Simulation summary

Q: What does MACE-MPA-0+D3(BJ) (machine-learned potential) give for In4TeSe2S (space group P3m1) (remark: without LO-TO splitting)?
A: The highest zone-center phonon frequency is 251 cm⁻¹.

Task: estimate the revPBE+D3(BJ) result for hexagonal trilithium phosphide ((0001) in-plane biaxial strain of +3%, no out-of-plane cell relaxation) (remark: without LO-TO splitting).
Answer: highest zone-center phonon frequency 565 cm⁻¹

Q: What does PBEsol give for CsMgBr3 (caesium magnesium bromide) (space group P6_3/mmc) (lattice parameters set to CsCdBr3 values) (remark: without LO-TO splitting)?
A: The highest zone-center phonon frequency is 308 cm⁻¹.

Q: What does PBEsol give for ordered Ge0.25Si0.75O2 (space group Cmmm) (-1.6% biaxial strain parallel to (001)) (remark: without LO-TO splitting)?
A: The highest zone-center phonon frequency is 934 cm⁻¹.

Task: estimate the PBEsol result for magnesium hafnium tin oxide (Mg4HfSnO8) (space group P2/m) (remark: without LO-TO splitting).
Answer: highest zone-center phonon frequency 715 cm⁻¹

Q: What does PET-OMat-S (machine-learned potential) give for intermetallic Fe6Co6PtNi (space group P4mm) (remark: without LO-TO splitting)?
A: The highest zone-center phonon frequency is 277 cm⁻¹.

Q: What does MACE-MPA-0 (machine-learned potential) give for Ti4CN3 (space group C2/m) (remark: without LO-TO splitting)?
A: The highest zone-center phonon frequency is 649 cm⁻¹.

Task: estimate the WC result for intermetallic NiMo (space group P-6m2) (remark: without LO-TO splitting).
Answer: highest zone-center phonon frequency 268 cm⁻¹

Task: estimate the SevenNet-0 (machine-learned potential) result for intermetallic Fe5CoPtCu (space group P4/mmm) (remark: without LO-TO splitting).
Answer: highest zone-center phonon frequency 289 cm⁻¹

Task: estimate the PBE result for a sheet of ScBiSe2Te (remark: without LO-TO splitting).
Answer: highest zone-center phonon frequency 241 cm⁻¹

Q: What does PET-OMat-S (machine-learned potential) give for iron cobalt nickel boride (Fe2CoNiB4) (space group Pm) (remark: without LO-TO splitting)?
A: The highest zone-center phonon frequency is 751 cm⁻¹.

Task: estimate the PET-OMat-S (machine-learned potential) result for Cs2FeS2 (space group Ibam) (remark: without LO-TO splitting).
Answer: highest zone-center phonon frequency 297 cm⁻¹